Computed values

amorphous InGaZnO4 (cooled at 270 K/ps), O atom (bonded to 2 In and 2 Zn at 1.99 to 2.50 Å), defect-free, quenched sample 2 by r²SCAN with semicore states (remark: such values missed their lab check; a learned potential made the glass; the sign means little, as η is near 1) → electric quadrupole coupling constant C_Q of the O-17 nucleus 3.41 MHz